DFT results

Task: estimate the r2SCAN+rVV10 result for (001)-oriented polar orthorhombic Hf0.5Zr0.5O2 (space group Pca2_1) between short-circuited (110)-oriented tungsten electrodes (8 cation planes thick, ordered alloy, bcc W strained to fit the film, abrupt single-domain model, polarization counted from cubic fluorite, with 1/2 F added for each outermost cation at its top interface, polarized away from the top interface, at the interface that the polarization points toward) (remark: not checked against measurements).
Answer: d(outermost film cations–first electrode plane) 2.54 Å, buckling Δz of the first electrode plane 0.34 Å, Bader charge per unit area of the electrode half nearer the interface -0.06 e/nm², ⟨q_Bader⟩ of the film's outermost O atoms -1.26 e and Δz_max of the film's O beyond its outermost cations 0.88 Å

Task: estimate the r2SCAN+rVV10 result for a shorted capacitor of wurtzite Al0.67Sc0.33N (0001) on Pt(111) and under Ti-ended TiN(111) (8 cation planes thick, ordered alloy with zigzag chains of the rarer cation, fcc Pt and rock-salt TiN strained to fit the film, abrupt single-domain model, polarized toward the top interface, at the interface that the polarization points away from) (remark: not checked against measurements; the top electrode is strained by up to 5.6%).
Answer: d(outermost film cations–first electrode plane) 2.57 Å, buckling Δz of the first electrode plane 0.40 Å, Bader charge per unit area of the electrode half nearer the interface 0.60 e/nm², ⟨q_Bader⟩ of the film's outermost N atoms -1.83 e and Δz_max of the film's N beyond its outermost cations 0.49 Å

Task: estimate the r2SCAN+rVV10 result for a shorted capacitor of wurtzite Al0.67Sc0.33N (0001) between N-ended TiN(111) electrodes (8 cation planes thick, ordered alloy with zigzag chains of the rarer cation, rock-salt TiN strained to fit the film, abrupt single-domain model, at the interface that the polarization points away from) (remark: not checked against measurements; the electrode is strained by up to 5.6%).
Answer: d(outermost film cations–first electrode plane) 2.19 Å, buckling Δz of the first electrode plane 0.22 Å, Bader charge per unit area of the electrode half nearer the interface -1.95 e/nm², ⟨q_Bader⟩ of the film's outermost N atoms -1.59 e and Δz_max of the film's N beyond its outermost cations 0.74 Å

Q: What does r2SCAN+rVV10 give for (001)-oriented polar orthorhombic Hf0.5Zr0.5O2 (space group Pca2_1) between short-circuited (110)-oriented molybdenum electrodes (8 cation planes thick, ordered alloy, bcc Mo strained to fit the film, single domain, polarization counted from cubic fluorite, with Si in place of all the outermost cations at its top interface, polarized toward the top interface, at the interface that the polarization points toward) (remark: not checked against measurements; an interface reacted; the film reconstructed here)?
A: The d(outermost film cations–first electrode plane) is 2.37 Å, the buckling Δz of the first electrode plane is 0.36 Å, the Bader charge per unit area of the electrode half nearer the interface is 4.70 e/nm², the ⟨q_Bader⟩ of the film's outermost O atoms is -1.37 e and the Δz_max of the film's O beyond its outermost cations is 1.23 Å.

Q: What does r2SCAN+rVV10 give for a short-circuited Al(111)/wurtzite Al0.67Sc0.33N(0001)/Al(111) capacitor (6 cation planes thick, ordered alloy with zigzag chains of the rarer cation, fcc Al strained to fit the film, abrupt single-domain model, at the interface that the polarization points toward) (remark: not checked against measurements; an electrode reconstructed)?
A: The d(outermost film cations–first electrode plane) is 2.69 Å, the buckling Δz of the first electrode plane is 0.08 Å, the Bader charge per unit area of the electrode half nearer the interface is -2.94 e/nm², the ⟨q_Bader⟩ of the film's outermost N atoms is -2.24 e and the Δz_max of the film's N beyond its outermost cations is -0.53 Å.

Task: estimate the r2SCAN+rVV10 result for (001)-oriented polar orthorhombic HfO2 (space group Pca2_1) between short-circuited (111)-oriented silver electrodes (8 cation planes thick, fcc Ag strained to fit the film, abrupt single-domain model, polarization counted from cubic fluorite, at the interface that the polarization points toward) (remark: not checked against measurements).
Answer: d(outermost film cations–first electrode plane) 2.71 Å, buckling Δz of the first electrode plane 0.20 Å, Bader charge per unit area of the electrode half nearer the interface -1.55 e/nm², ⟨q_Bader⟩ of the film's outermost O atoms -1.27 e and Δz_max of the film's O beyond its outermost cations 0.37 Å

Q: What does r2SCAN+rVV10 give for the short-circuited TiN(111)/Pca2_1-Hf0.5Zr0.5O2(001)/TiN(111) heterostructure with each electrode terminated by its Ti plane (8 cation planes thick, ordered alloy, rock-salt TiN strained to fit the film, abrupt single-domain model, polarization counted from cubic fluorite, with 1/2 F added for each outermost cation at its top interface, polarized away from the top interface, at the interface that the polarization points away from) (remark: not checked against measurements)?
A: The d(outermost film cations–first electrode plane) is 2.90 Å, the buckling Δz of the first electrode plane is 0.19 Å, the Bader charge per unit area of the electrode half nearer the interface is 7.53 e/nm², the ⟨q_Bader⟩ of the film's outermost F atoms is -0.82 e, the ⟨q_Bader⟩ of the film's outermost O atoms is -1.39 e and the Δz_max of the film's F beyond its outermost cations is 1.56 Å.

Task: estimate the r2SCAN+rVV10 result for a shorted capacitor of wurtzite Al0.67Sc0.33N (0001) between Ti-ended TiC(111) electrodes (8 cation planes thick, ordered alloy with zigzag chains of the rarer cation, rock-salt TiC strained to fit the film, abrupt single-domain model, at the interface that the polarization points toward) (remark: not checked against measurements; the electrode is strained by up to 7.1%).
Answer: d(outermost film cations–first electrode plane) 2.17 Å, buckling Δz of the first electrode plane 0.02 Å, Bader charge per unit area of the electrode half nearer the interface 2.60 e/nm², ⟨q_Bader⟩ of the film's outermost N atoms -2.26 e and Δz_max of the film's N beyond its outermost cations -0.39 Å